Relaxed structures from a DFT study of the Sb vacancy at the Sb core of the 30° Shockley partial in AlSb (F-43m)

They can include metastable forms and reference structures, such as a clean host or a free molecule. Learned potentials proposed many of the starting structures, and made any amorphous part.

The defect in the dipole's cell (Al288Sb287, charge -3), relaxed in r2SCAN:
575
Lattice="23.3494 -21.4254 1.0394 22.1577 21.4254 -0.9375 0 0 17.4789" pbc="T T T"
Sb 13.609 10.26 -0.399
Al 16.15 11.138 -0.26
Al 31.289 11.153 -0.331
Sb 18.717 6.683 -0.211
Sb 26.301 6.666 -0.176
Al 21.244 7.562 -0.175
Al 28.818 7.555 -0.236
Sb 21.227 10.239 -0.188
Sb 28.786 10.223 -0.238
Al 23.752 11.128 -0.181
Sb 16.187 13.822 -0.231
Al 26.29 14.701 -0.17
Sb 23.854 3.104 -0.09
Al 18.763 4.004 -0.14
Al 26.369 3.995 -0.116
Sb 23.767 13.802 -0.14
Al 18.729 14.705 -0.15
Sb 18.808 17.381 -0.056
Sb 26.344 17.369 -0.086
Al 23.971 0.431 0.04
Al 21.355 18.285 -0.024
Al 16.435 0.445 0.068
Sb 13.952 -0.428 0.194
Al 14.048 -3.111 0.287
Al 29.258 -3.114 0.254
Sb 31.908 -7.55 0.422
Sb 34.464 -3.898 0.418
Al 11.665 -6.809 0.489
Al 34.442 -6.603 0.525
Sb 11.633 -4.191 0.519
Sb 9.126 -7.627 0.646
Al 6.714 -3.148 0.764
Al 37.03 -3.058 0.914
Sb 7.163 -0.528 1.035
Sb 44.94 -0.462 1.186
Al 4.631 0.413 1.175
Al 42.439 0.449 1.242
Sb 37.204 -0.399 1.373
Sb 4.727 3.107 1.363
Sb 7.275 6.64 1.527
Al 10.044 -0.715 1.6
Al 7.324 3.922 1.562
Al 37.586 4.082 1.619
Sb 37.623 6.744 1.655
Al 9.798 7.56 1.71
Sb 12.386 3.138 1.845
Sb 35.077 3.259 1.811
Al 32.583 7.623 1.804
Sb 32.562 10.279 1.829
Al 12.343 11.186 1.762
Al 14.91 4.009 1.946
Sb 14.902 6.696 1.867
Sb 30.089 6.678 1.941
Sb 17.429 10.256 1.938
Al 30.151 4.004 2.006
Sb 22.509 6.664 2.019
Al 25.029 7.547 2.01
Al 17.431 7.575 1.958
Sb 24.997 10.215 2.001
Al 19.961 11.136 1.995
Al 27.514 11.099 1.956
Sb 19.986 13.814 2.037
Sb 27.5 13.756 1.999
Sb 32.739 -0.446 2.119
Sb 20.048 3.111 2.067
Sb 27.643 3.107 2.071
Al 22.57 3.991 2.082
Al 22.518 14.707 2.056
Sb 22.59 17.381 2.149
Al 25.127 18.289 2.132
Sb 25.283 -0.459 2.218
Al 20.181 0.441 2.24
Al 27.795 0.435 2.181
Al 12.28 0.462 2.181
Sb 17.671 -0.444 2.284
Sb 20.429 -18.295 2.402
Al 22.962 -17.405 2.374
Sb 23.012 -14.723 2.45
Al 22.98 -6.689 2.448
Sb 22.91 -4.015 2.371
Al 17.82 -3.115 2.393
Al 25.432 -3.129 2.38
Al 17.978 -13.801 2.508
Al 25.55 -13.844 2.474
Sb 25.555 -11.158 2.491
Sb 17.973 -11.13 2.529
Al 28.087 -10.265 2.538
Al 20.492 -10.246 2.485
Sb 20.459 -7.573 2.461
Sb 28.069 -7.582 2.502
Al 15.388 -6.675 2.537
Sb 15.318 -4.005 2.475
Sb 30.558 -4.004 2.48
Al 33.087 -3.07 2.534
Al 30.601 -6.682 2.583
Al 10.208 -3.095 2.565
Al 35.059 0.72 2.618
Sb 33.168 -11.163 2.69
Al 12.925 -10.268 2.668
Sb 12.896 -7.611 2.695
Sb 35.717 -7.54 2.742
Al 7.845 -6.766 2.852
Al 38.268 -6.69 2.983
Sb 7.798 -4.145 2.962
Sb 38.332 -4.011 3.074
Al 40.901 -3.136 3.175
Sb 3.195 -0.463 3.268
Al 0.691 0.444 3.296
Sb 41.17 -0.467 3.403
Al 38.671 0.404 3.508
Sb 8.574 2.839 3.676
Sb 38.816 3.105 3.751
Al 10.966 3.976 3.943
Sb 11.091 6.676 3.926
Al 36.367 7.617 3.858
Al 33.869 4.18 4.006
Sb 33.828 6.817 3.995
Al 13.609 7.585 4.029
Sb 13.62 10.28 3.973
Al 31.304 11.139 4.039
Al 28.825 7.565 4.132
Sb 28.791 10.232 4.129
Al 16.155 11.156 4.111
Sb 16.181 13.839 4.144
Sb 16.211 3.111 4.168
Sb 31.423 3.109 4.177
Al 18.745 3.989 4.23
Al 26.371 3.995 4.25
Sb 18.705 6.67 4.159
Sb 26.309 6.667 4.191
Al 21.233 7.554 4.197
Sb 21.22 10.231 4.183
Al 23.746 11.123 4.19
Sb 23.761 13.797 4.231
Al 18.723 14.712 4.223
Al 26.283 14.702 4.198
Al 31.513 0.414 4.328
Sb 23.858 3.106 4.274
Sb 18.788 17.388 4.324
Sb 26.341 17.368 4.298
Al 21.332 18.289 4.343
Sb 21.504 -0.454 4.407
Sb 29.011 -0.457 4.41
Sb 13.7 -0.436 4.427
Al 16.258 0.435 4.401
Al 24.01 0.435 4.393
Sb 24.215 -18.298 4.549
Al 21.629 -3.126 4.544
Al 19.165 -17.4 4.601
Al 26.779 -17.437 4.584
Al 21.748 -13.828 4.639
Sb 24.254 -7.583 4.642
Al 19.189 -6.684 4.645
Sb 19.118 -4.013 4.569
Sb 26.72 -4.022 4.587
Al 13.999 -3.093 4.633
Al 29.246 -3.119 4.63
Sb 19.224 -14.718 4.674
Sb 26.815 -14.741 4.654
Al 29.356 -13.839 4.722
Sb 21.754 -11.148 4.665
Sb 29.365 -11.146 4.735
Al 24.282 -10.262 4.668
Al 16.712 -10.242 4.723
Sb 16.677 -7.574 4.701
Al 26.782 -6.698 4.672
Sb 14.208 -11.154 4.817
Sb 31.914 -7.545 4.793
Sb 11.494 -3.961 4.795
Sb 34.483 -3.895 4.783
Al 31.902 -10.244 4.852
Al 11.592 -6.645 4.85
Al 34.45 -6.602 4.892
Sb 9.118 -7.631 5.011
Sb 7.06 -0.374 5.047
Al 6.669 -3.02 5.163
Al 35.117 0.719 5.234
Al 37.071 -3.091 5.262
Al 4.572 0.393 5.453
Sb 44.868 -0.454 5.553
Al 42.365 0.449 5.637
Sb 37.435 -0.464 5.718
Sb 4.709 3.103 5.715
Al 7.296 4.003 5.688
Sb 7.258 6.694 5.881
Al 37.613 4.082 5.954
Sb 37.634 6.743 6.019
Sb 35.12 3.235 6.133
Al 9.793 7.573 6.067
Al 12.342 11.191 6.133
Sb 12.368 3.068 6.192
Sb 14.889 6.67 6.241
Al 32.58 7.626 6.209
Sb 32.564 10.279 6.214
Al 14.901 3.977 6.326
Al 30.142 4.007 6.344
Sb 30.085 6.68 6.31
Al 17.422 7.558 6.33
Sb 17.421 10.241 6.305
Al 27.526 11.112 6.326
Sb 20.057 3.112 6.428
Sb 27.636 3.107 6.441
Al 22.578 3.993 6.448
Sb 22.516 6.667 6.385
Al 25.037 7.553 6.375
Sb 25.006 10.224 6.369
Al 19.954 11.126 6.365
Sb 19.978 13.803 6.404
Sb 27.513 13.776 6.368
Al 22.507 14.7 6.422
Sb 17.689 -0.449 6.545
Sb 32.955 -0.386 6.472
Sb 22.563 17.374 6.515
Al 25.088 18.291 6.482
Sb 25.255 -0.462 6.606
Al 20.198 0.439 6.556
Al 27.756 0.435 6.581
Al 22.942 -17.4 6.736
Sb 22.908 -4.017 6.743
Al 17.828 -3.118 6.734
Al 12.603 0.426 6.739
Sb 20.407 -18.294 6.773
Sb 23.005 -14.718 6.817
Al 25.542 -13.833 6.828
Sb 20.459 -7.574 6.832
Al 22.979 -6.691 6.819
Sb 15.326 -4.019 6.788
Sb 30.583 -3.98 6.846
Al 25.428 -3.132 6.751
Al 17.985 -13.8 6.871
Sb 17.977 -11.129 6.898
Sb 25.554 -11.148 6.856
Al 28.088 -10.255 6.907
Al 20.495 -10.247 6.854
Sb 28.078 -7.57 6.873
Al 15.399 -6.69 6.883
Al 33.118 -3.035 6.892
Al 12.928 -10.276 6.998
Sb 12.901 -7.618 6.972
Al 30.613 -6.665 6.951
Sb 33.167 -11.153 7.067
Sb 35.712 -7.536 7.117
Al 10.352 -3.26 7.14
Al 7.861 -6.743 7.211
Sb 7.841 -4.092 7.29
Al 38.261 -6.684 7.365
Sb 38.312 -4.003 7.472
Al 7.895 0.441 7.454
Al 40.877 -3.125 7.557
Sb 3.119 -0.453 7.562
Al 0.641 0.458 7.636
Sb 10.307 -0.645 7.78
Sb 41.076 -0.448 7.819
Al 38.569 0.479 7.964
Sb 8.446 3.079 7.962
Sb 38.797 3.154 8.136
Al 36.367 7.615 8.222
Al 11.026 3.902 8.314
Sb 11.054 6.619 8.287
Sb 13.605 10.254 8.341
Al 33.871 4.052 8.35
Sb 33.857 6.721 8.353
Al 13.586 7.552 8.396
Al 31.292 11.144 8.406
Sb 16.257 3.115 8.535
Sb 31.389 3.134 8.536
Sb 18.72 6.684 8.528
Al 28.819 7.554 8.504
Sb 28.787 10.223 8.5
Al 16.145 11.133 8.479
Sb 16.179 13.817 8.51
Al 31.598 0.473 8.618
Sb 23.856 3.104 8.645
Al 18.777 4.008 8.597
Al 26.371 3.995 8.621
Sb 26.302 6.667 8.562
Al 21.247 7.563 8.565
Sb 21.225 10.238 8.552
Al 23.75 11.126 8.558
Sb 23.755 13.799 8.6
Al 18.719 14.702 8.59
Al 26.276 14.695 8.565
Sb 29.086 -0.447 8.747
Sb 18.788 17.378 8.686
Sb 26.3 17.365 8.651
Al 21.329 18.286 8.714
Sb 14.075 -0.482 8.818
Sb 21.459 -0.453 8.776
Al 23.972 0.43 8.77
Al 16.531 0.452 8.761
Sb 24.199 -18.288 8.909
Al 26.755 -17.404 8.905
Sb 19.106 -4.011 8.931
Al 21.62 -3.125 8.911
Al 19.161 -17.391 8.977
Sb 19.221 -14.711 9.046
Sb 26.798 -14.718 9.017
Al 21.745 -13.823 9.009
Sb 21.755 -11.144 9.036
Al 24.283 -10.258 9.037
Sb 24.258 -7.579 9.012
Al 19.181 -6.684 9.012
Al 26.787 -6.69 9.041
Sb 26.728 -4.012 8.955
Al 14.115 -3.161 9.007
Al 29.258 -3.113 8.994
Al 29.34 -13.831 9.086
Sb 29.36 -11.14 9.11
Al 16.705 -10.248 9.09
Sb 16.667 -7.577 9.068
Sb 14.191 -11.143 9.179
Al 31.897 -10.24 9.224
Sb 31.908 -7.543 9.167
Al 11.677 -6.856 9.216
Sb 11.688 -4.23 9.199
Sb 34.466 -3.895 9.16
Al 34.443 -6.6 9.267
Sb 9.129 -7.631 9.369
Al 6.651 -3.143 9.501
Al 37.034 -3.056 9.656
Sb 6.698 -0.454 9.661
Al 4.251 0.468 9.815
Sb 44.891 -0.458 9.919
Al 42.403 0.452 9.983
Sb 37.219 -0.398 10.118
Sb 4.618 3.133 10.081
Al 7.198 3.991 10.14
Sb 7.239 6.683 10.25
Al 37.59 4.081 10.359
Sb 37.625 6.743 10.394
Al 9.789 7.545 10.44
Al 32.586 7.615 10.541
Al 12.338 11.177 10.502
Sb 12.426 3.075 10.558
Sb 35.08 3.257 10.552
Sb 14.9 6.682 10.605
Sb 32.568 10.27 10.562
Sb 10.421 -0.673 10.709
Al 14.95 3.998 10.688
Al 30.151 4.001 10.745
Sb 30.09 6.675 10.679
Al 17.433 7.567 10.699
Al 25.039 7.557 10.749
Sb 17.424 10.248 10.677
Sb 25.01 10.229 10.739
Al 19.957 11.131 10.735
Al 27.53 11.117 10.694
Sb 27.522 13.784 10.73
Sb 20.063 3.115 10.804
Sb 27.642 3.107 10.81
Al 22.582 3.998 10.82
Sb 22.519 6.671 10.758
Sb 19.977 13.808 10.777
Al 22.507 14.701 10.796
Sb 32.743 -0.444 10.86
Al 27.79 0.435 10.92
Sb 22.561 17.375 10.89
Al 25.09 18.28 10.866
Sb 25.275 -0.458 10.957
Sb 17.718 -0.449 11.002
Al 12.805 0.441 10.954
Al 20.218 0.443 10.969
Sb 20.412 -18.292 11.14
Al 22.94 -17.392 11.104
Sb 22.906 -4.014 11.11
Al 17.858 -3.122 11.124
Al 25.429 -3.129 11.119
Sb 23 -14.714 11.189
Al 17.981 -13.801 11.247
Al 25.534 -13.829 11.202
Sb 25.548 -11.147 11.23
Al 20.493 -10.247 11.224
Sb 20.457 -7.571 11.2
Sb 28.066 -7.576 11.246
Al 22.979 -6.689 11.188
Sb 15.363 -4.032 11.205
Sb 30.557 -4 11.222
Sb 17.973 -11.129 11.269
Al 28.08 -10.257 11.281
Al 15.414 -6.703 11.269
Al 30.599 -6.677 11.325
Al 10.397 -3.288 11.327
Al 33.087 -3.068 11.275
Sb 33.162 -11.174 11.432
Al 12.938 -10.297 11.397
Sb 12.923 -7.643 11.415
Al 35.067 0.718 11.361
Sb 35.714 -7.546 11.483
Al 7.878 -6.754 11.574
Sb 7.882 -4.096 11.635
Al 38.265 -6.694 11.725
Al 8.155 0.449 11.724
Sb 38.329 -4.013 11.818
Al 40.896 -3.136 11.923
Sb 3.063 -0.465 12.006
Al 0.587 0.455 12.054
Sb 41.18 -0.468 12.167
Al 38.679 0.404 12.262
Sb 8.504 3.075 12.324
Sb 38.817 3.107 12.496
Al 36.37 7.614 12.6
Al 11.08 3.902 12.692
Al 33.87 4.179 12.746
Sb 11.069 6.617 12.655
Sb 33.83 6.817 12.735
Sb 13.608 10.255 12.712
Al 13.599 7.554 12.768
Al 31.31 11.132 12.769
Sb 16.244 3.114 12.914
Sb 31.423 3.11 12.917
Sb 18.715 6.678 12.899
Sb 26.311 6.669 12.931
Al 21.244 7.561 12.936
Al 28.827 7.566 12.869
Sb 21.227 10.237 12.921
Sb 28.795 10.234 12.867
Al 16.146 11.141 12.851
Al 23.753 11.128 12.928
Sb 16.176 13.828 12.884
Al 26.293 14.698 12.936
Sb 23.86 3.107 13.015
Al 18.772 4 12.971
Al 26.372 3.996 12.99
Sb 23.768 13.803 12.967
Al 18.719 14.707 12.967
Sb 26.346 17.371 13.016
Sb 29.008 -0.455 13.15
Al 24.007 0.435 13.137
Al 31.512 0.415 13.067
Sb 18.787 17.384 13.069
Al 21.331 18.289 13.096
Sb 13.896 -0.47 13.242
Sb 21.5 -0.452 13.16
Al 16.402 0.444 13.16
Sb 24.177 -18.29 13.288
Al 19.166 -17.398 13.348
Al 26.724 -17.396 13.313
Sb 19.122 -4.011 13.32
Sb 26.715 -4.02 13.329
Al 21.633 -3.124 13.288
Sb 19.222 -14.716 13.419
Sb 26.789 -14.715 13.395
Al 21.746 -13.827 13.386
Sb 21.75 -11.146 13.41
Al 24.279 -10.262 13.414
Sb 24.25 -7.582 13.385
Al 19.192 -6.684 13.389
Al 26.779 -6.696 13.417
Al 14.087 -3.141 13.382
Al 29.242 -3.117 13.371
Al 29.334 -13.836 13.468
Sb 29.36 -11.144 13.478
Al 16.714 -10.243 13.467
Sb 16.68 -7.574 13.454
Sb 31.912 -7.548 13.532
Sb 34.482 -3.897 13.524
Sb 14.21 -11.158 13.562
Al 31.898 -10.247 13.591
Al 11.636 -6.719 13.583
Al 34.448 -6.605 13.632
Sb 11.599 -4.045 13.573
Sb 9.136 -7.636 13.736
Al 6.717 -3.16 13.873
Sb 6.934 -0.48 13.925
Al 37.07 -3.092 14.005
Al 35.119 0.719 13.978
Al 4.44 0.44 14.139
Sb 44.889 -0.458 14.358
Al 42.38 0.446 14.411
Sb 4.657 3.118 14.438
Sb 37.436 -0.465 14.466
Al 7.227 3.976 14.535
Sb 7.255 6.672 14.611
Al 37.613 4.085 14.7
Sb 37.632 6.746 14.766
Al 9.796 7.551 14.808
Sb 35.12 3.236 14.875
Al 32.578 7.631 14.948
Al 12.339 11.181 14.871
Sb 12.395 3.05 14.956
Sb 14.893 6.671 14.981
Sb 30.084 6.682 15.049
Sb 17.425 10.245 15.044
Sb 32.562 10.285 14.954
Al 14.922 3.982 15.068
Al 30.141 4.009 15.083
Sb 22.518 6.669 15.126
Al 17.427 7.562 15.069
Al 25.039 7.554 15.115
Sb 25.008 10.225 15.108
Al 19.96 11.131 15.104
Al 27.527 11.111 15.065
Sb 19.99 13.809 15.142
Sb 27.52 13.774 15.106
Sb 32.954 -0.387 15.211
Sb 20.061 3.113 15.176
Sb 27.635 3.108 15.181
Al 22.581 3.995 15.19
Al 22.522 14.708 15.163
Al 25.136 18.298 15.235
Al 20.203 0.441 15.324
Al 27.753 0.436 15.322
Sb 22.598 17.384 15.251
Sb 25.251 -0.461 15.351
Sb 17.696 -0.445 15.355
Sb 20.41 -18.294 15.522
Al 22.945 -17.401 15.497
Sb 22.905 -4.016 15.49
Al 17.835 -3.117 15.493
Al 25.425 -3.13 15.495
Al 12.66 0.406 15.464
Sb 23.004 -14.72 15.567
Al 17.984 -13.797 15.617
Al 25.54 -13.836 15.592
Sb 25.554 -11.151 15.604
Sb 17.974 -11.127 15.646
Al 20.493 -10.245 15.6
Sb 20.455 -7.571 15.58
Sb 28.077 -7.575 15.614
Al 15.4 -6.684 15.639
Al 22.977 -6.69 15.564
Sb 15.334 -4.011 15.584
Sb 30.58 -3.982 15.584
Al 33.116 -3.036 15.631
Al 12.931 -10.28 15.746
Al 28.089 -10.262 15.657
Sb 12.908 -7.626 15.741
Al 30.611 -6.666 15.69
Sb 33.164 -11.171 15.797
Sb 35.711 -7.543 15.855
Al 7.879 -6.773 15.946
Al 10.39 -3.278 15.854
Sb 7.885 -4.132 16.028
Al 38.26 -6.689 16.106
Sb 38.313 -4.007 16.213
Al 8.041 0.424 16.204
Al 40.879 -3.128 16.303
Sb 10.401 -0.684 16.304
Sb 3.294 -0.457 16.398
Al 0.762 0.437 16.42
Sb 41.077 -0.452 16.576
Al 38.571 0.48 16.711
Sb 8.469 3.068 16.735
Sb 38.799 3.154 16.879
Sb 11.059 6.634 17.024
Al 36.363 7.623 16.968
Al 11.044 3.922 17.074
Al 33.868 4.058 17.09
Sb 33.853 6.728 17.094
Al 13.591 7.56 17.138
Sb 16.242 3.116 17.287
Sb 31.388 3.136 17.275
Al 31.597 0.474 17.355
Sb 21.457 -0.452 17.538
Sb 29.086 -0.447 17.485
Sb 24.229 -18.301 17.659
Al 19.165 -17.393 17.724
Al 26.786 -17.43 17.707
Sb 19.101 -4.007 17.691
Sb 26.729 -4.014 17.695
Al 21.615 -3.124 17.66
Sb 19.222 -14.713 17.79
Sb 26.816 -14.74 17.769
Al 21.747 -13.826 17.758
Sb 29.368 -11.165 17.849
Sb 21.756 -11.146 17.779
Al 24.284 -10.261 17.784
Al 16.699 -10.241 17.837
Sb 16.66 -7.569 17.825
Sb 24.259 -7.581 17.753
Al 19.175 -6.68 17.76
Al 26.787 -6.691 17.782
Al 29.363 -13.865 17.855
Sb 14.185 -11.135 17.934
Al 31.899 -10.249 17.96
